DFT results

| Crystal | Symmetry | Case | Theory | Remark | Effective carrier density derived from the magnitude of the averaged Hall coefficient at 295 K [×10²² cm⁻³] | Hall mobility at 295 K normalized to a 1 nm mean free path [cm² V⁻¹ s⁻¹] |
|---|---|---|---|---|---|---|
| Pt3O4 | Pm-3n | r2SCAN structure | r2SCAN + Boltzmann transport with a constant mean free path | this method missed its lab check; the bands' parts of the mean Hall coefficient nearly cancel, so unequal scattering could change even its sign | 6.22 | 0.600 |
| orthorhombic RuScSi | - | r2SCAN-optimized geometry with lattice parameters b < a < c | r2SCAN with spin–orbit coupling + Boltzmann transport with a constant mean free path | the same calculation in r2SCAN missed its lab check; so anisotropic that a polycrystal's value can lie far from the mean | 1.53 | 2.91 |
| ordered Mg₀.₇₅Hg₀.₂₅ | P6₃/mmc, no. 194 | at the r2SCAN equilibrium geometry | r2SCAN + Boltzmann transport with a constant mean free path | this method missed its lab check | 1.17 | 2.67 |
| Ti₆Si₂B | P6̄2m, no. 189 | at the r2SCAN equilibrium geometry | LAK + Boltzmann transport with a constant mean free path | the same calculation in r2SCAN missed its lab check; so anisotropic that a polycrystal's value can lie far from the mean | 1.56 | 2.29 |